Formula; Symmetry; Case; Theory; Remark; Result
tetragonal Nb₃WRh₄Ni₈; I4/mmm; -; MACE-MPA-0 (machine-learned potential); -; compression modulus 254 GPa
tetragonal KHI₂; I4/mcm; (100) surface, d_slab = 11.8 Å; DFT (LDA); doubtful: it includes the strain energy of another functional's geometry; surface energy per unit area 0.16 J m⁻²
Sc3CoCu2; Cmmm; neutral Sc vacancy (8-fold site), 24-atom cell; DFT-PBEsol; -; "near-Fermi-level density of states (DOS, window half-width ≈ 0.4 eV) 0.804 states/eV per atom; total magnetic moment per cell 0.000 μ_B; highest spin moment of any atom 0.000 μ_B"
orthorhombic Ti₅Mo₃N₄; Pmm2; W at the Mo position (WMo) (site 1 of 3), substituted fraction x = 1/6; DFT (r2SCAN); -; near-Fermi-level density of states (DOS, window half-width ≈ 0.4 eV) 0.575 states/eV per atom
triclinic V₂OF₄; P-1; neutral O self-interstitial (Oᵢ), 28-atom supercell, elemental reference states; DFT (LDA); doubtful: it includes the strain energy of another functional's geometry; formation energy -1.29 eV
orthorhombic SrNi₂Si; Pmmn; neutral Si-on-Ni antisite defect (SiNi), 32-atom supercell; DFT-PBEsol; -; near-Fermi-level density of states (DOS, window half-width ≈ 0.4 eV) 0.504 states/eV per atom
orthorhombic ordered Mo₀.₅W₀.₅Se₃; Amm2; -; r2SCAN+rVV10; -; "near-Fermi-level density of states (DOS, window half-width ≈ 0.4 eV) 0.479 states/eV per atom; Voigt–Reuss–Hill shear modulus 26.54 GPa; Hill-averaged Young's modulus 65.03 GPa; mixing enthalpy with respect to Cmcm MoSe₃ and Cmcm WSe₃ 1.694 meV/atom; ν (Hill average) 0.225"
rhombohedral Co₃Al₃Si; R-3m; neutral Si-on-Co antisite defect (SiCo), 28-atom supercell; DFT (r2SCAN); -; "mean outward relaxation of the nearest neighbours around the defect 0.079 angstrom; largest atomic shift in the host crystal 0.151 angstrom"
trigonal H₂Cd₂O₃; P-3m1; 2D sheet, number of layers: 1; evGW0@r2SCAN; -; theoretical E_g 3.27 eV
rhombohedral PtAgCu₅Al; R3m; -; MS-B86bl; -; near-Fermi-level density of states (DOS, window half-width ≈ 0.2 eV) 0.354 states/eV per atom
RhCoCuAl3; Amm2; -; rev-vdW-DF2; -; near-Fermi-level density of states (DOS, window half-width ≈ 0.2 eV) 0.515 states/eV per atom
monoclinic Ge₂Si₅C; Cm; B at the Si position (BSi) (site 4 of 5), substituted fraction x = 1/30; HSE03; -; near-Fermi-level density of states (DOS, window half-width ≈ 0.4 eV) 0.086 states/eV per atom
monoclinic Cs₂KCdF₆; C2/m; neutral Cd self-interstitial (Cdᵢ), 30-atom supercell, elemental reference states; PET-OMAD-S (machine-learned potential); -; formation energy -4.29 eV
tetragonal Th₂Pd₂In; P4/mbm; Mg at the In position (MgIn), substituted fraction x = 1/6; DFT (r2SCAN); -; near-Fermi-level density of states (DOS, window half-width ≈ 0.4 eV) 0.682 states/eV per atom
Cd2SeTe; Pmn21; (110) surface, 8.0 Å film; DFT (r2SCAN); -; surface energy per unit area 0.54 J m⁻²
rhombohedral YSiO; R-3m; neutral O vacancy (VO), 24-atom supercell; hybrid DFT (HSE06); -; "theoretical widest gap in the density of states around E_F 0.658 eV; theoretical energy of the lowest unoccupied state relative to the highest occupied state 0.597 eV"